First-principles data

α-Ga2O3 (R-3c) with F on 4.17% of the O sites (2.6×10²¹ cm⁻³), periodic array of neutral dopants, at the undoped r2SCAN lattice, no spin-orbit coupling; TASK on r2SCAN geometries (remark: the same calculation in HSE06 missed its lab check); conductivity effective mass along c (pristine host, rigid-band model, same electron density) 0.567 m_e; optical effective mass normal to c of the undoped host at the same electron density in the rigid-band approximation 0.526 m_e
wurtzite AlN, Ir_Al, charge -2, spin 1, about C3v symmetry, nucleus: Ir with 4 N at 2.03 to 2.25 Å, part of the defect and with the most spin; DD-PBE0 on HSE06 geometries (remark: transition-metal guests' couplings missed their lab check; much of the isotropic part may be the PAW potential's error; the PAW potential made test molecules' isotropic parts too large; the orbital term is left out, and may be large; the isotropic part lacks core polarization); isotropic hyperfine constant a_iso of iridium-193 -51.9 MHz
amorphous Ta2O5 surface with OH at an areal density of 4.7 nm⁻², C atom (bonded to 3 H and C) of intact adsorbed acetic acid, surface concentration Γ = 0.79 nm⁻²; r2SCAN+rVV10 (remark: one small patch, and a learned potential made the glass; the surface is metastable, as it has a lower form; at best metastable, as a reacted form is lower); distance from C to its nearest bonded H neighbour 1.09 Å; maximum bond distance r_max(C–H) 1.10 Å; d_C-C 1.49 Å; vertical position with respect to the top non-H surface atom prior to adsorption -0.8 Å
H interstitial near the interface between HfO2 and In-terminated InAs(001), 4.7 Å into the amorphous HfO2 from interface 2, the lower cation-terminated (001) face of InAs against HfO2, bonded to 1 O at charge +1, bonded to 2 Hf at charge -1; HSE06 (remark: one site in one model); total spin moment in charge state +1 0.00 μB; length of the shortest bond formed by the H atom, with O, charge state +1 0.970 Å; intrinsic atomic orbital (IAO) partial charge of H in charge state +1 0.40 e
alpha-Al2O3 (R-3c), Si_Al-Si_Al, charge -1, spin 1/2, about C3 symmetry, nucleus: Al with 6 O at 1.84 to 2.03 Å, 3.16 Å from the atom with the most spin, mean of 3 alike; DD-PBE0 on HSE06 geometries (remark: this charge is never the stable one; the isotropic part lacks core polarization); ²⁷Al Fermi contact coupling A_iso 6.49 MHz; ²⁷Al anisotropic hyperfine constant b (A∥ = a + 2b) 0.72 MHz
Rh (Fm-3m), kink in the {100}-microfaceted close-packed step (A step) on the (111) surface, calculated on vicinal (659) with 8.8 Å wide terraces and a kink–kink distance of 9.3 Å, no reconstruction; LDA on rescaled PBEsol geometries (remark: the same calculation in r2SCAN+rVV10 missed its lab check; not converged with the slab's thickness or the k-mesh); kink energy 240 meV; estimated mean kink–kink distance for noninteracting thermal kinks at T = 25 °C 1500 nm; estimated mean kink–kink distance for noninteracting thermal kinks at T = 200 °C 49 nm; estimated mean kink–kink distance for noninteracting thermal kinks at T = 400 °C 8.7 nm
H3O⁺-assisted cleavage of the In–N bond by HF in water for the InF2(H2O)-NHIn(OH)2(H2O) cluster model of InN, 1 M pre-complexed etchant, +3 explicit H2O, new metal-ligand bond forms first; r2SCAN-D4/SMD//B3LYP-D4 (remark: this method missed its lab check; includes the metal's uptake of water; the metal may hold too few waters; forms with a further bridge, which can be much lower, were left out); Gibbs energy change ΔG for forming the prereaction complex from the separated reactants at 25 °C -125.2 kJ/mol; ΔG_TS1 relative to the sum of the isolated reactants (In–F bond making, T = 25 °C) -101.9 kJ/mol; Gibbs free energy of the intermediate (bond intact, new non-water ligand on the metal) relative to the separated reactants at 25 °C -139.6 kJ/mol; Gibbs energy change from the separated reactants to transition state 2 (In–N bond scission accompanied by 2 hydrogen transfers) at 25 °C -61.7 kJ/mol; G(product complex) − G(separated reactants) at 25 °C -158.5 kJ/mol
gas-phase silylation Ti(N(CH3)2)2Cl2 + Si2H6 → Ti(N(CH3)2)2(SiH3)Cl + SiH3Cl; r2SCAN-D4//ωB97X-D3(BJ) (remark: not checked against measurements); reaction enthalpy ΔH_r (298 K) 100.0 kJ/mol
α-cristobalite SiO2(101) with 2.4 OSiMe3 and 2.4 OH per nm², reaction O-H* + AlMe3 → O-AlMe2* + CH4 (first ligand exchange), 1.63 nm² cell; HSE06-D3(BJ)//r2SCAN+rVV10 (remark: not checked against measurements; includes a rearrangement after desorption); energy cost of releasing the product molecule from the surface into the gas phase -0.20 eV
titanium boride (TiB2) (P6/mmm), C_i, stablest configuration, C reservoir: diamond; r2SCAN+rVV10 on rescaled r2SCAN geometries (remark: not checked against measurements); heat of solution without zero-point correction 6.27 eV
single N atom on suspended single-layer h-BN containing a double vacancy, at its landing spot on the sheet; r2SCAN+rVV10 (remark: bonds of the sheet break open); distance d from the membrane midplane 0.25 Å; partial charge on N (Bader) -1.59 e; local moment of N in the PAW sphere 0.61 μB; nearest-neighbor distance from guest N to sheet B 1.40 Å; greatest distance by which a membrane atom is displaced 0.49 Å; net spin moment 1 μB
amorphous phase of GeSe2, reaction Ge-Se + HBr → Ge-Br + H-Se of one molecule with one Ge-Se bond, for one 2.65 Å Ge–Se linkage taken as typical, its attacked Ge having 3 bonds to Se and its outgoing Se bridging 3 Ge at 97° and 105° to the linkage, computed at the transition state; r2SCAN+rVV10 (remark: a learned potential made the glass; the attacked bond doesn't fully break); Bader charge on Ge at the site of attack 0.74 e; q_Bader(leaving Se) -0.59 e; Bader charge of the molecule-derived Br -0.14 e; Bader charge of the transferred hydrogen 0.16 e
chlorinated monoclinic HfO2(-111), with 2.3 terminal Cl and 6.9 bridging Cl per nm², recoil ejection of HfCl from the surface, kick along the outward normal to the group HfCl as a whole with ligands that it shared with its neighbours, which has 6 Hf-O, 1 Hf-Cl and 1 Cl-Hf bonds to the surface and whose Hf lies 2.88 Å below the highest atom, 1.31 nm² cell at 0 K, one trajectory after a recoil of 15.58 eV, the departing fragment being the kicked atoms with any ligands that hung on them, less any that have broken away; r2SCAN molecular dynamics (remark: may be off, as the trajectory didn't conserve energy well); normal-component kinetic energy of the leaving fragment at 15.01 fs 13.78 eV; normal-component kinetic energy of the leaving fragment at 30.64 fs 11.14 eV; normal-component kinetic energy of the leaving fragment at 47.69 fs 8.70 eV; normal-component kinetic energy of the leaving fragment at 65.69 fs 6.98 eV; normal-component kinetic energy of the leaving fragment at 86.69 fs 5.69 eV; normal-component kinetic energy of the leaving fragment at 107.69 fs 4.40 eV
first transition structure for uncatalysed aqueous hydrolysis of the Si-Si bond of the silicon cluster model Si(OH)3-SiH2SiH3, 3 further explicit waters, in pure water, associative path; at this point: Si-O forms; ωB97M-V/SMD//B3LYP-D4; Si-Si Wiberg bond order (bond to the leaving group) 0.89; charge of the central Si in Knizia's intrinsic atomic orbital scheme 1.54 e; leaving Si atom charge (IAO) 0.11 e; Wiberg bond order of the Si–O bond being formed 0.20
a-In–Ga–Zn–O with cation ratio In:Ga:Zn = 1:4:1, O atom (bonded to 2 Ga and 2 Zn; 3.67 Å from the defect) at an O vacancy (charge 0; the missing O was bonded to 3 Ga and 1 Zn; nearest metals Ga at 1.4 Å, Ga at 1.8 Å, Ga at 2.4 Å, Zn at 2.5 Å and Ga at 3.7 Å); LAK on r2SCAN geometries (remark: such values missed their lab check; a learned potential made the glass); electric quadrupole coupling constant C_Q of the O-17 nucleus -2.22 MHz
Mo-Al compound Mo3Al (Pm-3n), Co_Al, chemical potentials bounded by the elemental phases or spontaneous vacancy formation, competing compounds not considered; r2SCAN (remark: not checked against measurements); solution energy of Co under Mo-rich conditions, relative to bulk Co 0.59 eV; solution energy of Co under Al-rich conditions, relative to bulk Co 1.62 eV
the reaction Ru(CH3CH(CH2)CH3)F4* + H* → RuF4* + CH3CH(CH3)CH3* on Al/Ru-terminated RuAl(110); optB88-vdW//rev-vdW-DF2 (remark: this method puts whole depositions too far uphill); reaction energy with each species adsorbed separately -0.46 eV
titanium aluminum nitride (TiAlN2) (I4_1/amd), Cr_Ti, ordered alloy; optB86b-vdW on r2SCAN geometries (remark: not checked against measurements); Cr impurity formation energy, referenced to bulk Cr and bulk Ti 2.31 eV
wurtzite GaN (P6_3mc), Cd_Ga-Cd_Ga, global-minimum configuration found for each charge state; DD-r2SCAN (remark: the spin is unsure; not checked against measurements); (+1/0) charge transition level above the VBM 0.32 eV; pressure coefficient of the (+1/0) transition level relative to the valence band maximum -4 meV/GPa; ∂(E_CBM − ε(+1/0))/∂P 42 meV/GPa
CH3C adsorbed on Al/Cu-terminated η2-CuAl(001) (axes b < c < a); r2SCAN+rVV10//rev-vdW-DF2 (remark: the same calculation in rev-vdW-DF2 missed its lab check); reaction energy of formation from gaseous CH4 and gaseous H2 2.36 eV
homogeneous gas-phase protolytic reaction between InH2F and H2 producing InH3 and HF; PW6B95-D3(BJ)//ωB97X-D3(BJ) (remark: the same calculation in ωB97M-V missed its lab check on activation energies); activation enthalpy at 298 K relative to the separated reactants on the singlet surface 78.5 kJ/mol
4H-SiC (P63mc) with Be on 1.56% of the C sites (7.6×10²⁰ cm⁻³), periodic array of neutral dopants, site beside 4 Si (quasi-cubic), at the undoped r2SCAN lattice, site symmetry 3m, no spin-orbit coupling; r2SCAN (remark: not checked against measurements; another form is close in energy, and other methods may prefer it; the valence band edge is ill-defined); calculated lowest minority-spin in-gap impurity band centre, E − E_VBM 0.77 eV; calculated E_min(IB, minority spin) − E_VBM for the lowest in-gap impurity band 0.66 eV; calculated top of the lowest impurity band in the minority-spin channel in the band gap, measured from the valence band maximum 0.91 eV; filling of the lowest minority-spin impurity-derived band between the VBM and CBM 100 %; Be weight of the lowest minority-spin impurity band in the band gap 28 %; projection of the lowest minority-spin in-gap impurity band onto the atoms adjacent to Be 29 %
Al diffusion along the coincidence interface of Mo(110) with Ta-terminated WC-type TaN(0001), 15:14 lattice match, 0.4° rotation, strains of 1.4% and -0.7% in TaN; PBEsol (remark: the same calculation in r2SCAN missed its lab check; an idealized interface); substitutional Al energy relative to the most stable Al site there 0.00 eV; energy of the Al–vacancy complex on Mo sites above the most stable Al configuration there 2.73 eV
the gas-phase reaction MnCp(CO)2(NCMe) → MnCp(CO)(NCMe) + CO, NCMe: acetonitrile; a collision-limit estimate on PBE0-D3(BJ) (remark: not checked against measurements); maximum possible log10 k∞ at 200 °C, k∞ in s⁻¹ 1.8